r2SCAN+rVV10 predicts that the reaction MoOCl4 → MoOCl3* + Cl* on hydroxylated monoclinic ZrO2(-111), with 4.5 bridging OH per nm² (1.33 nm² cell) (remark: other bonds change too) has a length of the new Mo-O bond in the product of 1.77 Å and a length of the new Cl-Zr bond in the product of 2.56 Å.
r2SCAN+rVV10 gives the reaction O-H* + MoCp2H2 → O-MoH2(C5H5)* + CpH (with that O pulled off the surface; MoCp2H2 = bis(cyclopentadienyl)dihydridomolybdenum) on Cu2O(100) with 5.6 bridging OH per nm² (a model of copper's native oxide) (1.43 nm² cell) (remark: other bonds change too) a length of the new Mo-O bond in the product of 1.70 Å.
r2SCAN+rVV10 gives the reaction O-H* + MoOCl4 → O-MoOCl3* + HCl on amorphous Al2O3 surface bearing 7.2 OH groups per nm² (1.11 nm² cell) (remark: one patch of a glass that a learned potential made; other bonds change too; the slab has a lower form) a length of the new Mo-O bond in the product of 1.77 Å.
r2SCAN+rVV10 gives the reaction Mo(MeCp)(CO)2(NO) → Mo(MeCp)(CO)(NO)* + CO (Mo(MeCp)(CO)2(NO) = dicarbonyl(methylcyclopentadienyl)(nitrosyl)molybdenum) on amorphous TiO2 surface bearing 4.1 OH groups per nm² (1.46 nm² cell) (remark: one patch of a glass that a learned potential made) a length of the new Mo-O bond in the product of 2.10 Å.